Within rMS-RPBEl, a neutral F vacancy (site 2 of 5) in BaAgF5 (P-1) (28-atom cell) is found to have a net spin moment of the cell of 0.999 μB and a largest spin moment on one atom of 0.532 μB.
Within MS-PBEl, F at the C position in tetragonal yttrium dicarbide (1 out of 16) is found to have a density of states within about 0.4 eV of the Fermi level of 0.233 states/eV per atom.
The (010) surface of gallium aluminum phosphide (Ga₂AlP₃) (Cc) (17.3 Å thick film) was studied in DFT-PBEsol, where its theoretical band gap equals 1.00 eV.
A neutral Cu interstitial in CdZn5S5Se (R3) (24-atom cell) was studied in Hartree-Fock, where its largest spin moment on one atom equals 0.174 μB.
Within HSE12, BiZn₂SbO₆ (R3̄) is found to have a theoretical widest gap near the Fermi level of 3.953 eV and a theoretical gap between filled and empty levels of 3.953 eV.
The (010) surface of Ca2PdCuAl4 (Amm2) (6.2 Å film) was studied in vdW-DF2, where its work function equals 3.91 eV.
Within PBEsol+D3(BJ), Al₃Ga₂Sb₂P₃ (Cm) (remark: doubtful: it includes the strain energy of another functional's geometry) is found to have a formation energy of -0.26 eV per atom.
A neutral P-on-As antisite defect (site 2 of 3) in Nb₃As₂P (Imm2) (36-atom cell, chemical potentials of the pure elements) was studied in DFT-PBEsol, where its formation energy equals -0.61 eV.
A neutral C vacancy (site 3 of 3) in zirconium niobium carbide (Zr₂Nb₂C₃) (R3m) (28-atom cell, chemical potentials of the pure elements) was studied in DFT-PBEsol, where its formation energy equals 1.74 eV.
Within DFT-HSE06, a neutral Na-on-Ca antisite defect in sodium calcium lutetium hydride (NaCaLuH₆) (P6̄) (simulation box of 54 atoms) is found to have a theoretical widest gap near the Fermi level of 4.242 eV and a theoretical gap between filled and empty levels of 0.000 eV.
P at the Pb position in rock-salt lead monoselenide (1 out of 16) was studied in r2SCAN+SOC, where its substitution energy equals 2.07 eV.
Within DFT-PBEsol, Mg2AuAg (Fm-3m) is found to have a density of states within about 0.4 eV of the Fermi level of 0.273 states/eV per atom.
intermetallic Ta₅W₄Co (P4/mmm) was studied in DFT-HSE06, where its density of states within about 0.4 eV of the Fermi level equals 0.547 states/eV per atom.
The (110) surface of strontium calcium telluride (Sr₄CaTe₅) (I4/mmm) (6.6 Å thick film) was studied in r2SCAN+D4 (remark: doubtful: it includes the strain energy of another functional's geometry), where its surface energy equals 0.38 J/m².
Within r2SCAN+rVV10, a neutral Ge vacancy (site 5 of 9) in Ge9Si7 (R3m) (48-atom cell, Ge-rich) (remark: doubtful) is found to have a formation energy of 2.69 eV.
A neutral Co vacancy in Al₂NiCoIr₂Zr₂ (P4̄m2) (32-atom cell, chemical potentials of the pure elements) was studied in PET-OMat-S (machine-learned potential), where its formation energy equals 0.47 eV.
Within DFT-PBEsol, the (010) surface of intermetallic Fe₂CoPt₃ (Cmmm) (17.0 Å thick film) is found to have a surface energy of 2.54 J/m².
The (100) surface of intermetallic Ti₃TaW₄ (Cmm2) (7.9 Å thick film) was studied in DFT-HSE06, where its density of states within about 0.2 eV of the Fermi level equals 0.767 states/eV per atom.
Within SOGGA, a neutral Sr vacancy (8-fold site) in strontium iridium oxide (Sr₃IrO₆) (P2₁/c) (simulation box of 40 atoms) (remark: not the ground state; doubtful: the moment doesn't fit the electron count, so bands are partly filled on this k-mesh) is found to have a net spin moment of the cell of 2.499 μB and a largest spin moment on one atom of 1.105 μB.
Within PET-OMAD-S (machine-learned potential), CuAsSe₂ (Pna2₁) (remark: doubtful: it relaxed to a cell whose proportions differ from the given one's by over 8%) is found to have a lowest optical phonon at the zone centre (negative if imaginary) of 39.62 cm⁻¹.
Ge at the In position (site 4 of 4) in In₄Se₃S (Pmm2) (1 out of 16) was studied in rVV10 (remark: doubtful: the moment doesn't fit the electron count, so bands are partly filled on this k-mesh), where its theoretical gap between filled and empty levels equals 0.000 eV.
Within DFT-r2SCAN, the (100) surface of cesium sodium copper sulfide (CsNa₂CuS₂) (I4/mmm) (9.9 Å thick film) is found to have an electron affinity of 1.74 eV.
V₄Lu₄SeO₁₅ (P1) was studied in DFT-r2SCAN, where its lattice constant a equals 6.554 Å, its lattice constant b equals 6.725 Å and its lattice constant c equals 7.267 Å.
Within DFT-PBEsol, a neutral Be-on-Mg antisite defect in magnesium beryllium zinc oxide (MgBeZn₂O₄) (I4̄2m) (40-atom cell, chemical potentials of the pure elements) is found to have a formation energy of 0.50 eV.